{"compound": "the reaction Si3H8* → SiH3SiH2* + SiH3* on Si-terminated NiSi2(111) precovered with 5.2 CH2CHCH2 per nm²", "system": "1.15 nm² cell", "method": "rev-vdW-DF2", "remark": "not checked against measurements; the surface itself rearranges; the layer rearranges into a higher form than its reference, and a lower one may exist; the layer has a lower arrangement that the search missed; the search may have missed a lower arrangement of the layer", "reaction energy (each species adsorbed separately) [eV]": 0.30}
{"compound": "decomposition of HCOOH* to CHOH* + O* over Ru(10-15) in the presence of coadsorbed cyclopentadienyl (Cp) at 1.8 nm⁻²", "system": "1.69 nm² cell", "method": "RPBE//rev-vdW-DF2", "remark": "not checked against measurements", "reaction energy (each species adsorbed separately) [eV]": -0.76}
{"compound": "F/Si(100)-(2×1) with F-Si-Si-F dimers", "system": "etch step (*Si)SiF3 + Br2(g) → *SiBr + SiBrF3(g) (Br2 breaking the last Si-Si back bond; once the site has reacted with 2 F2), 1.18 nm² cell", "method": "HSE06-D3(BJ)//r2SCAN+rVV10", "remark": "not checked against measurements; may include the relief of strain in an etched pit", "reaction energy (from the separated reactants to the separated products) [eV]": -2.28}
{"compound": "cyclo[C(CH2CH2)CHCHCHCH]* → cyclo[C(CH2CH)CHCHCHCH]* + H* on Ir(100)", "method": "RPBE//rev-vdW-DF2", "remark": "not checked against measurements", "reaction energy (each species adsorbed separately) [eV]": -0.41}
{"compound": "the reaction Si3H8* → SiH3SiH2* + SiH3* on Ni-terminated δ-Ni2Si(100) (axes b < a < c) precovered with 13.4 Si per nm²", "system": "1.05 nm² cell", "method": "r2SCAN+rVV10//rev-vdW-DF2", "remark": "not checked against measurements; the surface itself rearranges", "reaction energy (each species adsorbed separately) [eV]": -2.05}
{"compound": "reaction Ni(EtCp)2* → Ni(EtCp)* + (EtCp)* on Al-terminated NiAl(100)", "method": "r2SCAN+rVV10//rev-vdW-DF2", "remark": "this method puts whole depositions too far uphill", "reaction energy (each species adsorbed separately) [eV]": -3.77}
{"compound": "α-cristobalite SiO2(101) surface with 4.9 single silanol groups/nm²", "system": "reaction O-GaEt(OH)* + H2O → O-Ga(OH)2* + C2H6 (co-reactant's ligand exchange; following O-H* + GaEt3 → O-GaEt2* + C2H6 and then O-GaEt2* + H2O → O-GaEt(OH)* + C2H6; the grafted Ga is bonded to one O and one OH of the surface), 1.63 nm² cell", "method": "HSE06-D3(BJ)//r2SCAN+rVV10", "remark": "not checked against measurements", "reaction energy (from the separated reactants to the separated products) [eV]": -0.01, "reaction energy (from the separated reactants to the separated products, at the best site found) [eV]": -0.52, "reaction energy (from the separated reactants to the adsorbed products, before desorption) [eV]": -0.33, "desorption energy of the gaseous product [eV]": 0.32}
{"compound": "Si0.5Ge0.5(100)-2×1 capped with one F per dimer atom", "system": "etch step (*Si)2SiF2 + F(g) → (*Si)SiF3 + *Si• (F• breaking the Si-Si back bond; once the site has reacted with 1 F2), at a site where one Si atom starts bonded to F at 1.59, F at 1.59, Si at 2.34, Si at 2.35 Å, 1.22 nm² cell", "method": "rev-vdW-DF2//r2SCAN+rVV10", "remark": "not checked against measurements; its electronic state is in doubt; one random arrangement of the alloy", "reaction energy (from the separated reactants to the product) [eV]": -4.14}
{"compound": "hydroxylated monoclinic HfO2(-111), with 2.3 terminal OH, 2.3 bridging OH and 2.3 H2O per nm²", "system": "reaction O-H* + HfCl4 → O-HfCl3* + HCl (first ligand exchange), 1.31 nm² cell", "method": "rev-vdW-DF2//r2SCAN+rVV10", "remark": "not checked against measurements", "reaction energy (from the separated reactants to the separated products, at the best site found) [eV]": -1.62}
{"compound": "bond-breaking step CHCHCCHCCHCH* → CHCHCCHC* + C2H2* on η2-CuAl(001) (b < c < a) terminated in Al/Cu", "method": "RPBE//rev-vdW-DF2", "remark": "not checked against measurements", "reaction energy (each species adsorbed separately) [eV]": 1.09}
{"compound": "fragmentation of adsorbed SiICH3 into CH3 and SiI adspecies on Si-terminated Mo5Si3(110)", "method": "RPBE//rev-vdW-DF2", "remark": "not checked against measurements", "reaction energy (each species adsorbed separately) [eV]": 0.34}
{"compound": "otherwise clean InP(110)", "system": "reaction In(CH3)2* → InCH3* + CH3* (decomposition of an adsorbed fragment; the group's CH3 moves to a surface In atom that is bonded to its site, and its In atom bonds to a surface In atom that is bonded to its site) at two bonded surface atoms (In-CH3 and P-In(CH3)2), 1.47 nm² cell", "method": "r2SCAN+rVV10", "remark": "not checked against measurements; the surface rearranged as it relaxed", "reaction energy [eV]": 0.04}
{"compound": "reaction Rh(EtCp)(cod)* + O* → Rh(cyclo[C(CHCH3)CHCHCHCH])(cod)* + OH* on Rh(211)", "system": "cod: 1,5-cyclooctadiene", "method": "rev-vdW-DF2", "remark": "this method puts whole depositions too far uphill; an adsorbate's ring lies on the surface, and has nearly left its metal; a bond is so stretched that an adsorbate may be little more than its pieces", "reaction energy (each species adsorbed separately) [eV]": -1.25}
{"compound": "reaction Ti(N(CH3)2)Cl* → Ti(N(CH3)2)* + Cl* on Si/Ti-terminated Ti5Si3(0001)", "method": "r2SCAN+rVV10//rev-vdW-DF2", "remark": "this method puts whole depositions too far uphill; run without spin, with rev-vdW-DF2's change with spin added; the program warned about an electronic state", "reaction energy (each species adsorbed separately) [eV]": -0.36}
{"compound": "reaction Sc(MeCp)2* → Sc(MeCp)* + (MeCp)* on Sc/Si-terminated ScSi(010) (axes c < a < b)", "method": "rev-vdW-DF2", "remark": "this method puts whole depositions too far uphill", "reaction energy (each species adsorbed separately) [eV]": 0.76}
{"compound": "H-covered Ge(110) with one adatom bound to each topmost Ge", "system": "etch step (*Ge)(*GeH)GeBr2 → the surface without it + GeBr2(g) (GeBr2 leaving; once the site has reacted with 1 HBr), 1.36 nm² cell", "method": "HSE06-D3(BJ)//r2SCAN+rVV10", "remark": "not checked against measurements", "reaction energy (to the adsorbed products, before desorption) [eV]": 0.21}
{"compound": "Ni(C2H4)Cl(ads) → NiCl(ads) + C2H4(ads) on Ni(111)", "method": "RPBE//rev-vdW-DF2", "remark": "this method puts whole depositions too far uphill", "reaction energy (each species adsorbed separately) [eV]": 0.55}
{"compound": "reaction Hf(CH3)2Cp2* → Hf(CH2)(CH3)Cp2* + H* on Hf/N-terminated HfN(100)", "method": "optB88-vdW//rev-vdW-DF2", "remark": "this method puts whole depositions too far uphill; an adsorbed state has a lower form, perhaps behind a barrier", "reaction energy (each species adsorbed separately) [eV]": -0.55}
{"compound": "(10-10) surface of fluorinated wurtzite-type ZnO, 11.9 F atoms/nm²", "system": "ligand transfer F* + Ga(NMe2)3 → NMe2* + GaF(NMe2)2, which hands NMe2 to a top Zn atom (originally bonded to 4 F and 1 O), 1.34 nm² cell", "method": "r2SCAN+rVV10", "remark": "not checked against measurements; its electronic state is in doubt; the path was followed in a higher electronic state; the surface is metastable, as it has a lower form", "reaction energy (from the separated reactants to the adsorbed products, before desorption) [eV]": -1.58, "desorption energy of the gaseous product [eV]": 0.86}
{"compound": "reaction WBr5* + B* → WBr4* + BBr* on the W(110) surface", "method": "optB88-vdW//rev-vdW-DF2", "remark": "this method puts whole depositions too far uphill", "reaction energy (each species adsorbed separately) [eV]": -0.40}
{"compound": "surface HBr dissociation, HBr* → Br* + H*, on Mo–Si-terminated tetragonal MoSi2(110)", "method": "rev-vdW-DF2", "remark": "not checked against measurements", "reaction energy (each species adsorbed separately) [eV]": -1.25}
{"compound": "β-Si3N4(0001) functionalized with 6.0 NH2 and 6.0 NH per square nanometer", "system": "reaction N-H* + N-Zr(C5H5)(NMe2)2* → (N)2Zr(C5H5)(NMe2)* + HNMe2 (later ligand exchange; following N-H* + ZrCp(NMe2)3 → N-Zr(C5H5)(NMe2)2* + HNMe2; the grafted Zr is bonded to one NH of the surface), 1.50 nm² cell", "method": "rev-vdW-DF2//r2SCAN+rVV10", "remark": "not checked against measurements; may be largely strain", "reaction energy (to the separated products) [eV]": 0.31, "reaction energy (to the adsorbed products, before desorption) [eV]": -0.11, "desorption energy of the gaseous product [eV]": 0.42}
{"compound": "reaction cyclo[CH2CH2CH2CH2CH2CH2]* → cyclo[CH2CH2CH2CH2CH2CH]* + H* on Si-terminated C49-TiSi2(021) (axes a < c < b)", "method": "RPBE//rev-vdW-DF2", "remark": "not checked against measurements", "reaction energy (each species adsorbed separately) [eV]": 0.15}
{"compound": "the reaction CH2CHNCH2* → CH2NCHCH* + H* on Al-terminated Ni2Al3(10-11)", "method": "RPBE//rev-vdW-DF2", "remark": "not checked against measurements", "reaction energy (each species adsorbed separately) [eV]": 0.29}
{"compound": "surface reaction Al(CH3)3(ads) + Ti(CH3)Cl3(ads) → Al(CH3)3Cl(ads) + Ti(CH3)Cl2(ads) on Al-terminated Al3Ti(110)", "method": "rev-vdW-DF2", "remark": "this method puts whole depositions too far uphill", "reaction energy (each species adsorbed separately) [eV]": 0.66}
{"compound": "organosilicate glass (SiCOH) with one methyl group to three Si (modelled as Si30C10O55H30)", "system": "reaction Si-O + H2S → Si-SH + H-O of one molecule with one Si-O bond, at one 1.62 Å bond picked as typical, with the attacked Si bonded to 4 O, and the leaving O to 2 Si at an angle of 136° to the bond", "method": "r2SCAN+rVV10", "remark": "this method missed its lab check on reaction energies; the glass is a bond-switching model", "reaction energy (from the free gas and the empty glass, negative if favourable) [eV]": 1.24}
{"compound": "CH2CH(ads) → C2H2(ads) + H(ads) on Al/Cu-terminated θ-CuAl2(101)", "method": "r2SCAN+rVV10//rev-vdW-DF2", "remark": "not checked against measurements", "reaction energy (each species adsorbed separately) [eV]": 0.14}
{"compound": "elementary step CH3CH2I* → C2H5* + I* on EtCp-covered Mo(110) (2.3 EtCp nm⁻²)", "system": "1.75 nm² cell", "method": "optB88-vdW//rev-vdW-DF2", "remark": "not checked against measurements", "reaction energy (each species adsorbed separately) [eV]": -1.77}
{"compound": "RuAl(110) with 6.0 Cl per nm² on its terrace", "system": "etch step *RuCl3 + *Cl → RuCl4(g) (the Ru is an adatom, and takes Cl from the terrace), 1.00 nm² cell", "method": "rev-vdW-DF2//r2SCAN+rVV10", "remark": "not checked against measurements; its electronic state is in doubt; r2SCAN+rVV10's magnetism here may be an artefact", "reaction energy (to the adsorbed products, before desorption) [eV]": 0.06}
{"compound": "reaction Pt(Cp)* → Pt(cyclo[CCHCHCHCH])* + H* on Pt(111)", "method": "r2SCAN+rVV10//rev-vdW-DF2", "remark": "this method puts whole depositions too far uphill; an adsorbate's ring lies on the surface, and has nearly left its metal", "reaction energy (each species adsorbed separately) [eV]": -0.05}
{"compound": "the reaction Co(acac)3* → Co(acac)2* + acac* on Co/Si-terminated CoSi2(110)", "system": "acac: acetylacetonate", "method": "rev-vdW-DF2", "remark": "this method puts whole depositions too far uphill", "reaction energy (each species adsorbed separately) [eV]": -2.16}
{"compound": "SiFCH3(ads) → CH3(ads) + SiF(ads) on NiSi(010) (Ni–Si termination, axis order b < a < c)", "method": "RPBE//rev-vdW-DF2", "remark": "not checked against measurements", "reaction energy (each species adsorbed separately) [eV]": -0.30}